Simulation summary

Sc4SbS2 (space group Cmcm), -4.5% biaxial strain in the (001) plane; r²SCAN; unit-cell edge length a: 3.640 Å; length of lattice vector b: 11.59 Å; lattice constant c: 12.93 Å; D_calc: 4.454 g/cm^3; average nearest-neighbor distance: 2.558 Å; minimum first-shell coordination distance d_min of Sb: 2.846 Å
Co7Ni (space group Fm-3m); EAM (force field) (remark: without LO-TO splitting); highest Γ-point phonon frequency: 318 cm^-1
TiMnSb (space group P4/nmm), [001]–[100] shear strain: +2.25%; DFT-LDA; calculated bandgap energy: 0.00 eV
Co2Ag2Ir3 (space group Cm), +0.8% (001) biaxial strain; SevenNet-0 (machine-learned potential) (remark: doubtful: it relaxed to a cell whose proportions differ from the given one's by over 8%); average volume per atom: 14.7 Å³ per atom
Co5Pd4Ni (space group P3m1), ε = +2% along [1-100], all other strain components zero; GGA-PBEsol; average nearest-neighbor distance: 2.511 Å; minimum first-shell coordination distance d_min of Ni: 2.437 Å; distance from nickel to the furthest atom in its first coordination sphere: 2.653 Å
Ti2CoNiSi2 (space group R3m); HISS; calculated bandgap energy: 0.00 eV
PbSn2HgS4 (space group P2/m); PET-OMAD-S (machine-learned potential); bulk modulus K: 61 GPa
Nb6MoRu (space group Pmmm); GGA-PBEsol; average volume per atom: 16.6 Å³ per atom
Fe2RhCo2NiGa2 (space group P-4m2); GGA-PBEsol; average volume per atom: 11.8 Å³ per atom
SnTe2 (space group P63mc), +3% uniaxial strain along [0001]; r2SCAN+rVV10; calculated bandgap energy: 0.00 eV
HfVCoSi2 (space group I-4m2); DFT-LDA (remark: doubtful); average volume per atom: 14.4 Å³ per atom
LaAgSeTe (space group R-3m); MACE-MPA-0+D3(BJ) (machine-learned potential); lowest Γ-point phonon frequency excluding acoustic modes (imaginary reported as negative): 15.18 cm^-1
La4PdAuSn8 (space group Cm); GGA-PBEsol; average DOS within approximately ±0.4 eV of the Fermi level: 0.397 states/eV per atom
Zr3Ti2Si3 (space group Cmcm), -1% (100) biaxial strain; GGA-PBEsol; average DOS within approximately ±0.4 eV of the Fermi level: 0.818 states/eV per atom; energy difference ΔE with respect to the unstrained lattice: 1.700 meV atom⁻¹; average in-plane stress (tensile positive): -1.659 GPa
Mg2Cd2S3Se (space group Amm2); GGA-PBEsol; average volume per atom: 24.5 Å³ per atom
MoNi7 (space group Fm-3m); SevenNet-0 (machine-learned potential); average volume per atom: 11.5 Å³ per atom